Simulation summary

At the r2SCAN level, an O vacancy with added 2 F near the interface of SiO2 on the polar faces of 4H-SiC (0.7 Å deep in amorphous SiO2 measured from interface 2, SiO2 on the (000-1) C face of 4H-SiC) (remark: one site in one model; not checked against measurements) shows a total binding energy with respect to 2 isolated F atoms (positive = stable), with the charge state held at 0 of 8.90 eV, a binding energy (positive if bound) relative to 2 free F atoms (Fermi level at the VBM of 4H-SiC) of 8.90 eV and a binding energy (positive if bound) relative to 2 free F atoms (Fermi level at mid-gap of 4H-SiC) of 8.90 eV.

According to rev-vdW-DF2, H(ads) on Rh(111) carrying 1.9 preadsorbed hfac ligands per square nanometre (1.57 nm² cell, hfac: hexafluoroacetylacetonate) has a net atoms-in-molecules (AIM) charge of the adsorbate of -0.13 e, a change in work function due to adsorption of 0.00 eV and a harmonic ν_max of the adsorbate of 1130 cm-1.

At the r2SCAN level, Cd migration by the interstitial mechanism in Ni3Si in Pm-3m shows a Bader charge on Cd in the most stable configuration of 0.29 e, a Cd magnetic moment in the lowest-energy configuration of 0.01 Bohr magnetons, a relaxation volume in the lowest-energy state of 27.7 Å^3, a shortest Cd-Ni distance in the lowest-energy state of 2.55 Å and a shortest Cd-Si distance in the lowest-energy state of 2.68 Å.

At the r2SCAN+rVV10 level, monoclinic (P21/c) HfO2 with S on 1.56% of the anion sites (no applied stress or strain, modeled with a Hf32O63S cell) shows an effective coordination number of Hf of 6.7, a mean bond distance of Hf to its bonded neighbours of 2.132 Å, an effective coordination number of O of 3.4, a mean bond distance of O to its bonded neighbours of 2.131 Å, an effective coordination number of S of 3.2 and a mean bond distance of S to its bonded neighbours of 2.444 Å.

At the DD-PBE0 on HSE06 geometries level, Co(Hf) in tetragonal HfSiO4 in I4_1/amd (charge -1, spin 2, about C2v symmetry, nucleus: O with 1 Si at 1.59 Å and 1 Hf at 2.01 Å, 2.64 Å from the atom with the most spin, mean of 2 alike) shows an isotropic hyperfine parameter a for ¹⁷O of -1.00 MHz, an anisotropic ¹⁷O hyperfine coupling constant b (A∥ = a + 2b) of -1.19 MHz, a ¹⁷O CQ of -3.44 MHz and an atomic spin population (Voronoi partitioning) of 0.015 electrons.

At the LAK on r2SCAN geometries level, a Ga atom (neighbours O at 1.89, 1.92, 1.92 and 1.98 Å; H at 1.75 Å; nearest metal Ga at 2.98 Å; 1.75 Å from the defect) at interstitial H (charge -1; as H on metal; nearest metals Ga at 1.7 Å, In at 1.8 Å, Zn at 3.0 Å, In at 3.0 Å and Zn at 3.1 Å) in amorphous InGaZnO_x (In/Ga/Zn molar ratio 2/1/2) (remark: such values missed their lab check; a learned potential made the glass; usually not the lowest form at this charge; includes a lasting rearrangement of the glass) shows a ⁷¹Ga quadrupole coupling constant (C_Q) of 17.1 MHz and an electric field gradient asymmetry parameter of 0.12.

At the rev-vdW-DF2 level, an ordered monolayer of the carboxylic acid C7HF5O2 (R-COOH → RCOO* + ½ H2, R = pentafluorophenyl) on bare RuAl(110) (3.99 molecules per nm², 2 per cell) (remark: this kind of calculation missed its lab check; r2SCAN+rVV10's magnetism here may be an artefact; such changes were mostly too negative) shows a ΔWF upon coating of 0.16 eV.

At the PBEsol on HSE06 geometries level, interstitial Ru in α-Al2O3 in R-3c (charge -1, spin 1/2, about C1 symmetry, nucleus: O with 3 Al at 1.86 to 2.01 Å and 1 Ru at 2.01 Å, 2.01 Å from the atom with the most spin) (remark: this charge is never the stable one) shows an isotropic hyperfine parameter a for ¹⁷O of -3.52 MHz, an anisotropic ¹⁷O hyperfine coupling constant b (A∥ = a + 2b) of -5.97 MHz and an atomic spin population (Voronoi partitioning) of 0.036 electrons.

At the rev-vdW-DF2 level, the elementary step CH3C(CH2)CH2* → CH3C(CH)CH2* + H* on the Al/Cu-terminated θ-CuAl2(101) surface shows a dTS(C-H), breaking bond of 1.56 Å, an abs(ν_imag) at the TS, rigid slab of 1060 cm-1, a Bader charge on the adsorbate in the transition state (net) of -1.33 e and a ΔE_ZPE‡ for the forward reaction of -0.18 eV.

According to rev-vdW-DF2, an ordered monolayer of the carboxylic acid C13H26O2 (R-COOH → RCOO* + ½ H2, R = dodecyl) on bare β-Mo2N(001) (5.54 molecules per nm², 1 per cell) (remark: this kind of calculation missed its lab check; r2SCAN+rVV10's magnetism here may be an artefact) has a SAM thickness (uncoated surface's top atom to molecules' top atom, H atoms excluded) of 16.6 Å.

At the PBE0-D3(BJ)//ωB97X-D3(BJ) level, the gas-phase reaction Sc(CH3O)2Cl + CH3OH → Sc(CH3O)3 + HCl (remark: the same calculation in ωB97M-V missed its lab check on transition metals' reaction enthalpies) shows an enthalpy of reaction at 298 K of 47.6 kJ/mol.

At the RPBE//rev-vdW-DF2 level, NbCl5 adsorbed on the CH3-precovered Si-terminated NbSi2(10-12) surface (6.5 CH3/nm²) (in-plane cell area 1.53 nm²) (remark: the same calculation in rev-vdW-DF2 missed its lab check on clean surfaces; the surface itself rearranges; includes a transfer of charge that depends on the cell, and is probably overstated; may include a further rebuilding of the surface) shows an Ead (negative = bound) of -0.09 eV.

At the r2SCAN level, one chlorine atom introduced into the amorphous Ti35Al15N50 structure (mean across supercells) (remark: not checked against measurements; the glass itself settled at a site, which makes this unsure; the glass itself settled at a saddle, which makes this unsure; a cell of the glass isn't fully settled; the settled glass's own saddles weren't calculated, which makes the barrier unsure; a most stable site has a host atom moved to another place, and a lower one may have been missed; one hop may have a higher saddle; an unconverged hop may be higher; leaves out a cell with no converged saddle; a learned potential made the glass) shows a ΔE_ZPE for the activation energy of diffusion of 0.00 eV.

At the rev-vdW-DF2 level, the band of the Al-N stretch of N bonded to Al, two C and Hf (mixed with the motion of the slab's own bonds; one mode per cell) at the reacting site after the step Hf(NMe2)4 → Hf(NMe2)3* + NMe2* on bare aluminum (111) substrate (in-plane cell area of 1.1 nm²) (remark: the product may have lower forms) shows an average length of the bonds undergoing the stretching vibration of 2.032 Å.

At the rev-vdW-DF2//r2SCAN+rVV10 level, the reaction Cl(surface) + HF(g) → F(surface) + HCl(g) on Ge(100)-(2×1), with one Cl on each dimer atom, after replacing 4.7 Cl per nm² by F (1.28 nm² cell) (remark: r2SCAN+rVV10 missed its lab check on metals) shows a mean energy of reaction for building up this coverage from zero of 0.37 eV and an avg. reaction energy, initial coverage 3.1 nm⁻², final coverage as stated of 0.36 eV.

At the r2SCAN level, interstitial H paired with interstitial O in cubic Co in Fm-3m (periodic simulation cell of 108 sites) (remark: not checked against measurements; r2SCAN overstates cobalt's moment; only an order of magnitude, with no vibrational entropy) shows a base-10 logarithm of the mass-action constant for pair formation at 100 °C (dilute solution, concentrations per host atom) of 1.6 and a base-10 logarithm of the mass-action constant for pair formation at 400 °C (dilute solution, concentrations per host atom) of 1.4.

According to RPBE, an isolated Mo adatom on Ta(110) whose top layer contains Si at a fraction of 1/4 (remark: not checked against measurements; a lower route may have been missed; the adatom is metastable, as it's lower once it enters or rearranges the surface; it may sink or react before it hops; probably depends on the cell's size; the added element's arrangement is assumed) has a lowest hopping diffusion barrier of 1.574 eV.

According to r2SCAN, Zn2SnO4 (P4122) with F on 6.25% of the O sites (3.1×10²¹ cm⁻³) (periodic array of neutral dopants, site beside 3 Zn and 1 Sn, at the undoped r2SCAN lattice, site symmetry 1, no spin-orbit coupling) (remark: not checked against measurements; another form is close in energy, and other methods may prefer it) has a ratio of doped to pristine band group velocity at the Fermi level, with supercell folding corrected for of 0.96, a spectral weight of the band crossing EF after unfolding of 93 %, a F character of the band at the Fermi surface of 3.4 % and a host band weight on the substitution site before doping (at the Fermi surface) of 3.6 %.

According to B3LYP-D4/C-PCM, aqueous-phase rupture of the Si–O linkage in Si(OSiH3)(OH)2-OH, a cluster mimicking SiO2, by HF2⁻ in the presence of NH4⁺ (associative mechanism, 3 additional explicit waters, preformed etchant complex at 1 mol/L) (remark: this method missed its lab check) has a free energy rise between the two structures that determine the ωB97M-V barrier (25 °C) of 46.3 kJ/mol.

At the HSE06 level, an O vacancy near the interface of amorphous SiO2 on β-Ga2O3(-201) (3.1 Å into the amorphous SiO2 from interface 2, at a site bonded to 2 Si) (remark: one site in one model; its rebonding leaves an atom further out short of a bond) shows a total spin magnetic moment (q = +2) of 0.00 Bohr magnetons and a d_min(Si–Si) across the vacancy, q = +2 of 4.91 Å.

At the LAK on r2SCAN geometries level, an O atom (bonded to 3 In and 1 Ga; 3.10 Å from the defect) at interstitial H (charge +1; as a hydroxyl; nearest metals In at 2.5 Å, In at 2.5 Å, In at 2.8 Å, In at 3.0 Å and In at 3.1 Å) in amorphous In-Ga oxide (In:Ga = 2:1) (remark: such values missed their lab check; a learned potential made the glass; the sign means little, as η is near 1) shows an oxygen-17 quadrupolar coupling C_Q of 2.77 MHz.

According to LDA, rutile TiO2 with 2 Sc for Ti and 1 O vacancy in 8 formula units (lowest arrangement found, (101) film clamped to the lattice of RuO2, space group P1, the ideal rutile cell's axes) (remark: not checked against measurements; the film keeps a shear from its dopants' order) has a cell length a of 4.582 Å, a lattice parameter b of 4.433 Å and a c-axis lattice constant of 3.047 Å.

At the PBEsol ΔSCF on r2SCAN+rVV10 geometries level, an O atom (in C12H28HfO4; bonded to C and Hf, and to Si of the surface) of reacted Hf(OiPr)4 (split into C9H21HfO3 (on O) and C3H7O (on Si)) on amorphous SiO2 with 4.1 Si-CH3 per nm² (coverage 0.34 per nm²) (remark: not checked against measurements; one small patch, and a learned potential made the glass; other products may be lower) shows a core-level O 1s binding-energy shift (relative to O bonded to C and Hf in gaseous Hf(OiPr)4) of 1.11 eV.

At the r2SCAN level, B at the Ru(0001)/N-terminated wurtzite AlN(000-1) coincidence interface (1 solute per 0.76 nm², 4:3 surface unit cell match, twist angle 30°, AlN strain 0.5% and 0.5%) (remark: not checked against measurements; an idealized interface, with no sites tried inside the AlN) shows a free surface segregation energy, bulk Ru interstitial site → Ru fracture surface (negative when surface-bound) of -1.19 eV.

At the optB86b-vdW on r2SCAN geometries level, vacancy-mediated migration of Pt in tetragonal Ru2Al3 in I4/mmm (begun from Pt on an Al site and an Al vacancy, lowest pair configuration with Pt relocated to an Ru site) (remark: not checked against measurements; the host rearranges differently round the pair and the lone vacancy) shows a solute–vacancy binding energy (positive = attractive) of 0.68 eV.

According to r2SCAN+rVV10, the removal of one surface atom as TiF4(g) on rearranged form of bare C54-TiSi2(001), after adsorbing 11.5 F per nm² (surface area of 1.57 nm² per cell) (remark: not checked against measurements; a rebuilt layer, which a real surface needn't reach; an upper bound) has a lowest-energy removal cost among the sites examined, any ligands taken off the surface of 3.96 eV.

At the PBEsol on r2SCAN+rVV10 geometries level, a tetragonal P4mm PbZr0.5Ti0.5O3(001) ferroelectric capacitor with Au(001) electrodes under short-circuit boundary conditions (16 cation planes thick, ending in (Zr,Ti)O2 below and PbO above, ordered alloy, fcc Au strained to fit the film, abrupt single-domain model) (remark: not checked against measurements; sensitive to the k-mesh; such voltages were far off in lab checks, mostly with the wrong sign) shows a Vbi at D = 0 (top electron barrier minus bottom) of 0.33 V.

According to PBEsol, tetragonal ZrAl3 in I4/mmm (DO₂₃, stretched along [001] with transverse and shear stresses relaxed) (remark: past the first instability in r2SCAN) has a true stress at 15% tensile strain of 20.3 GPa, a true stress at 17.5% tensile strain of 21.2 GPa, a true stress at 18.8% tensile strain of 21.3 GPa, a true stress at 20% tensile strain of 21.2 GPa and a true stress at 22.5% tensile strain of 19.4 GPa.

According to DD-PBE0 on HSE06 geometries, the Zn(Ga)–Li(Ga) complex in monoclinic Ga2O3 (charge 0, spin 1/2, on the Ga site with 4 O at a mean 1.84 Å and the Ga site with 4 O at a mean 1.84 Å, about C1 symmetry, nucleus: Ga with 4 O at 1.82 to 1.87 Å, 1.87 Å from the atom with the most spin) has a ⁶⁹Ga quadrupole coupling constant of -18.2 MHz and an atomic spin population (Voronoi partitioning) of -0.006 electrons.

According to rev-vdW-DF2, the formation of Ni(CH2CHCH2)(CH2CHCH)* and H* from Ni(CH2CHCH2)2* on the Ni/Si-terminated NiSi(111) slab with CH3 preadsorbed at a surface density of 5.2 nm⁻² (in-plane cell area 1.16 nm²) (remark: this method missed its lab check on clean surfaces' barriers; the surface itself rearranges; the layer rearranges into a higher form than its reference, and a lower one may exist) has an activation energy (Ea) relative to the adsorbed reactant state of 1.42 eV and an apparent activation barrier, referenced to the gas-phase reactant of 0.94 eV.

According to HSE06 on r2SCAN+rVV10 geometries, antipolar orthorhombic (Pbca) ZrO2 with uncompensated vacancies on 3.12% of the O sites (clamped to the polar phase's (001) plane at -2% biaxial strain, in its own lowest orientation, Zr32O62 cell) (remark: not checked against measurements) has a calculated bandgap energy (counting any defect levels) of 1.9 eV.

At the PBEsol on r2SCAN geometries level, vacancy-mediated migration of Sc in cubic HfN in Fm-3m (replacing hafnium, with a hafnium-site vacancy as its partner) (remark: the same calculation in r2SCAN missed its lab check) shows an activation energy of diffusion at a fixed vacancy concentration of 4.82 eV.